DFT results

Within hybrid DFT (HSE06), the Si_In-Be_In complex in indium monophosphide (InP) (ground-state configuration in each charge state) is found to have a change in defect formation energy at -1.5% volumetric strain under hydrostatic deformation, charge state 0 of -278 meV, a change in defect formation energy at +1.5% volumetric strain under hydrostatic deformation, charge state 0 of 264 meV, a change in defect formation energy at -2% biaxial strain in the (001) plane, most favorable orientation, charge state 0 of -355 meV, a change in defect formation energy at +2% biaxial strain in the (001) plane, most favorable orientation, charge state 0 of 324 meV, a ΔE_form (-1% strain, uniaxial stress ∥ [110], q = 0, most stable orientation) of -87 meV and a ΔE_form (+1% strain, uniaxial stress ∥ [110], q = 0, most stable orientation) of 79 meV.
Within ωB97M-V/SMD//B3LYP-D4, the second transition state in the aqueous cleavage of the Al-N bond of Al(OH)F(H2O)-NHAl(OH)2(H2O) (a cluster model of AlN) by HF2⁻ (3 further explicit waters, etchant at 1 mol/L, a path on which the metal first binds the new group; at this point: Al-F forms) is found to have a Wiberg bond order between the central Al and the leaving N of 0.43, a central Al atomic charge (IAO) of 1.51 e, an IAO charge on the leaving N of -1.05 e and a forming-bond Al–F Wiberg index of 0.12.